Computed values

Within HISS, a Cd atom occupying a Hf lattice site in monoclinic HfO2 (total spin moment of 1 μB in the +1 charge state and 0 μB in the 0 charge state) (remark: the same atoms are lower as another defect; such values missed their lab check) is found to have a relaxation energy (charge +1, from the geometry of charge 0) of 1.30 eV, a Huang Rhys factor (charge +1, from the geometry of charge 0) of 40, an effective phonon energy (charge +1, along the +1/0 configuration coordinate) of 28 meV, a relaxation energy (charge 0, from the geometry of charge +1) of 1.44 eV, a Huang Rhys factor (charge 0, from the geometry of charge +1) of 41 and an effective phonon energy (charge 0, along the +1/0 configuration coordinate) of 31 meV.

Within DD-r2SCAN, Ag on Si's site in 4H-SiC (P63mc) (on the hexagonal site of Si, net spin 3 μB at charge 0 and 2 μB at charge -1) (remark: the spin is unsure; such values missed their lab check) is found to have a relaxation energy (charge 0, from the geometry of charge -1) of 0.27 eV, a Huang Rhys factor (charge 0, from the geometry of charge -1) of 4.3, an effective phonon energy (charge 0, along the 0/-1 configuration coordinate) of 51 meV, a relaxation energy (charge -1, from the geometry of charge 0) of 0.27 eV, a Huang Rhys factor (charge -1, from the geometry of charge 0) of 4.2 and an effective phonon energy (charge -1, along the 0/-1 configuration coordinate) of 53 meV.

Within r²SCAN, Re on Ga's site in InGaZnO4 (P2/m) (with its cations ordered, net spin 1 μB at charge +3 and 2 μB at charge +2) (remark: such values missed their lab check) is found to have a relaxation energy (charge +3, from the geometry of charge +2) of 0.83 eV, a Huang Rhys factor (charge +3, from the geometry of charge +2) of 20, an effective phonon energy (charge +3, along the +3/+2 configuration coordinate) of 35 meV, a relaxation energy (charge +2, from the geometry of charge +3) of 0.90 eV, a Huang Rhys factor (charge +2, from the geometry of charge +3) of 22 and an effective phonon energy (charge +2, along the +3/+2 configuration coordinate) of 35 meV.

Within DD-r2SCAN, a Pd atom occupying a Si lattice site in α-quartz SiO2 (P3_221) (total spin moment of 1 μB in the +1 charge state and 2 μB in the 0 charge state) (remark: the spin is unsure; a lower state was found; such values missed their lab check) is found to have a relaxation energy (charge +1, from the geometry of charge 0) of 0.92 eV, a Huang Rhys factor (charge +1, from the geometry of charge 0) of 23, an effective phonon energy (charge +1, along the +1/0 configuration coordinate) of 29 meV, a relaxation energy (charge 0, from the geometry of charge +1) of 0.96 eV, a Huang Rhys factor (charge 0, from the geometry of charge +1) of 22 and an effective phonon energy (charge 0, along the +1/0 configuration coordinate) of 32 meV.

Within r²SCAN, Zn on La's site in hexagonal La2O3 (P-3m1) (net spin 2 μB at charge +1 and 1 μB at charge 0) (remark: the same atoms are lower as another defect; from an extrapolated curve; such values missed their lab check) is found to have a relaxation energy (charge +1, from the geometry of charge 0) of 0.81 eV.

A N self-interstitial in wurtzite GaN (total spin moment of 2 μB in the +1 charge state and 1 μB in the 0 charge state) was studied in HSE (remark: such values missed their lab check), where its relaxation energy (charge +1, from the geometry of charge 0) equals 1.03 eV, its Huang Rhys factor (charge +1, from the geometry of charge 0) equals 28, its effective phonon energy (charge +1, along the +1/0 configuration coordinate) equals 33 meV, its relaxation energy (charge 0, from the geometry of charge +1) equals 0.88 eV, its Huang Rhys factor (charge 0, from the geometry of charge +1) equals 23 and its effective phonon energy (charge 0, along the +1/0 configuration coordinate) equals 35 meV.

Within r²SCAN, a S-vacancy complex (Vac_Si–S_Si) in diamond cubic Si (Fd-3m) (total spin moment of 1 μB in the +1 charge state and 0 μB in the 0 charge state) (remark: the spin is unsure; a lower electronic state was found; such values missed their lab check) is found to have a relaxation energy (charge +1, from the geometry of charge 0) of 0.23 eV, a Huang Rhys factor (charge +1, from the geometry of charge 0) of 15, an effective phonon energy (charge +1, along the +1/0 configuration coordinate) of 16 meV, a relaxation energy (charge 0, from the geometry of charge +1) of 0.23 eV, a Huang Rhys factor (charge 0, from the geometry of charge +1) of 15 and an effective phonon energy (charge 0, along the +1/0 configuration coordinate) of 15 meV.

Within HSE, interstitial C in wurtzite AlN (P63mc) (net spin 0 μB at charge +4 and 1 μB at charge +3) (remark: one charge is never the lowest (negative U); the same atoms are lower as another defect; an unsure charge correction; such values missed their lab check) is found to have a relaxation energy (charge +4, from the geometry of charge +3) of 1.46 eV, a Huang Rhys factor (charge +4, from the geometry of charge +3) of 20, an effective phonon energy (charge +4, along the +4/+3 configuration coordinate) of 69 meV, a relaxation energy (charge +3, from the geometry of charge +4) of 1.25 eV, a Huang Rhys factor (charge +3, from the geometry of charge +4) of 18 and an effective phonon energy (charge +3, along the +4/+3 configuration coordinate) of 64 meV.

Within HSE, O on Ge's site in diamond-cubic Ge (Fd-3m) (net spin 1 μB at charge -1 and 0 μB at charge -2) (remark: it has rearranged away from the named sites; such values missed their lab check) is found to have a relaxation energy (charge -1, from the geometry of charge -2) of 0.14 eV, a Huang Rhys factor (charge -1, from the geometry of charge -2) of 11, an effective phonon energy (charge -1, along the -1/-2 configuration coordinate) of 12 meV, a relaxation energy (charge -2, from the geometry of charge -1) of 0.13 eV, a Huang Rhys factor (charge -2, from the geometry of charge -1) of 11 and an effective phonon energy (charge -2, along the -1/-2 configuration coordinate) of 12 meV.

An Y atom occupying a Si lattice site in β-Si3N4 (total spin moment of 1 μB in the 0 charge state and 0 μB in the -1 charge state) was studied in HISS (remark: such values missed their lab check), where its relaxation energy (charge 0, from the geometry of charge -1) equals 0.86 eV, its Huang Rhys factor (charge 0, from the geometry of charge -1) equals 12, its effective phonon energy (charge 0, along the 0/-1 configuration coordinate) equals 64 meV, its relaxation energy (charge -1, from the geometry of charge 0) equals 0.98 eV, its Huang Rhys factor (charge -1, from the geometry of charge 0) equals 12 and its effective phonon energy (charge -1, along the 0/-1 configuration coordinate) equals 72 meV.

Within DD-r2SCAN, interstitial Rh in α-Al2O3 (R-3c) (net spin 1 μB at charge 0 and 0 μB at charge -1) (remark: such values missed their lab check) is found to have a relaxation energy (charge 0, from the geometry of charge -1) of 2.21 eV and a relaxation energy (charge -1, from the geometry of charge 0) of 1.97 eV.

An Ir interstitial in zinc-blende GaAs (F-43m) (total spin moment of 2 μB in the +1 charge state and 1 μB in the 0 charge state, with a metastable structure in the +1 charge state) was studied in HSE (remark: the spin is unsure; such values missed their lab check), where its relaxation energy (charge +1, from the geometry of charge 0) equals 0.30 eV, its Huang Rhys factor (charge +1, from the geometry of charge 0) equals 31, its effective phonon energy (charge +1, along the +1/0 configuration coordinate) equals 9 meV, its relaxation energy (charge 0, from the geometry of charge +1) equals 0.24 eV, its Huang Rhys factor (charge 0, from the geometry of charge +1) equals 19 and its effective phonon energy (charge 0, along the +1/0 configuration coordinate) equals 12 meV.

Within HSE, Au on Ga's site in zinc-blende GaP (F-43m) (net spin 2 μB at charge 0 and 1 μB at charge -1) (remark: the spin is unsure; such values missed their lab check) is found to have a relaxation energy (charge 0, from the geometry of charge -1) of 0.15 eV, a Huang Rhys factor (charge 0, from the geometry of charge -1) of 9.4, an effective phonon energy (charge 0, along the 0/-1 configuration coordinate) of 14 meV, a relaxation energy (charge -1, from the geometry of charge 0) of 0.15 eV, a Huang Rhys factor (charge -1, from the geometry of charge 0) of 9.3 and an effective phonon energy (charge -1, along the 0/-1 configuration coordinate) of 14 meV.

A C atom occupying an O lattice site in β-Ga2O3 (C2/m) (oxygen site having 4 gallium neighbours, mean distance 2.01 Å, excess of spin-up over spin-down worth 1 μB at charge -1 and 0 μB at charge -2, charge -1 relaxed to a metastable form) was studied in r²SCAN (remark: such values missed their lab check), where its relaxation energy (charge -1, from the geometry of charge -2) equals 0.94 eV, its Huang Rhys factor (charge -1, from the geometry of charge -2) equals 23, its effective phonon energy (charge -1, along the -1/-2 configuration coordinate) equals 34 meV, its relaxation energy (charge -2, from the geometry of charge -1) equals 1.04 eV, its Huang Rhys factor (charge -2, from the geometry of charge -1) equals 23 and its effective phonon energy (charge -2, along the -1/-2 configuration coordinate) equals 39 meV.

A Si vacancy defect in HfSiO4 (I4_1/amd) (total spin moment of 4 μB in the +2 charge state and 3 μB in the +1 charge state, with a metastable structure in the +1 charge state) was studied in r²SCAN (remark: the same atoms are lower as another defect; such values missed their lab check), where its relaxation energy (charge +1, from the geometry of charge +2) equals 1.09 eV.

Within DD-r2SCAN, a substitutional Mo impurity in cubic diamond (C) (total spin moment of 1 μB in the +1 charge state and 2 μB in the 0 charge state) (remark: such values missed their lab check) is found to have a relaxation energy (charge +1, from the geometry of charge 0) of 0.07 eV, a Huang Rhys factor (charge +1, from the geometry of charge 0) of 1.2, an effective phonon energy (charge +1, along the +1/0 configuration coordinate) of 62 meV, a relaxation energy (charge 0, from the geometry of charge +1) of 0.12 eV, a Huang Rhys factor (charge 0, from the geometry of charge +1) of 1.5 and an effective phonon energy (charge 0, along the +1/0 configuration coordinate) of 78 meV.

Within HSE, a vanadium interstitial in zinc-blende Si0.5Ge0.5 (ordered alloy, total magnetic moment 2 μB for q = +1 and 1 μB for q = 0, metastable configuration for q = +1) (remark: a lower electronic state was found; the spin is unsure; such values missed their lab check) is found to have a relaxation energy (charge +1, from the geometry of charge 0) of 0.11 eV, a Huang Rhys factor (charge +1, from the geometry of charge 0) of 6.3, an effective phonon energy (charge +1, along the +1/0 configuration coordinate) of 17 meV, a relaxation energy (charge 0, from the geometry of charge +1) of 0.10 eV, a Huang Rhys factor (charge 0, from the geometry of charge +1) of 5.7 and an effective phonon energy (charge 0, along the +1/0 configuration coordinate) of 18 meV.